{"formula": "ScTlIn2Cl6", "sg": "R3", "case": "Zn substituting for Tl, 1 in 4", "xc": "DD-r2SCANH", "computed HOMO-LUMO energy gap ΔEHL [eV]": 2.162, "net spin magnetic moment per cell [Bohr magnetons]": 1, "max. atomic spin moment ms [Bohr magnetons]": 0.224}
{"formula": "Cd2GeAs4", "sg": "Pnma, no. 62", "case": "Mn atom occupying an As lattice site (MnAs) (4-fold site), 1-in-16 replacement", "xc": "DFT-r2SCAN", "remark": "doubtful: the moment doesn't fit the electron count, so bands are partly filled on this k-mesh", "computed HOMO-LUMO energy gap ΔEHL [eV]": 0.000}
{"formula": "Al3B5N5P3", "sg": "Cm, no. 8", "case": "neutral B vacancy (VB) (site 1 of 5), 32-site supercell", "xc": "HSE06+D3(BJ)", "computed HOMO-LUMO energy gap ΔEHL [eV]": 0.000}
{"formula": "In2Al4AsSb5", "sg": "P1", "case": "neutral Al vacancy (site 4 of 4), 24-atom cell", "xc": "PBEsol+D3", "computed HOMO-LUMO energy gap ΔEHL [eV]": 0.000}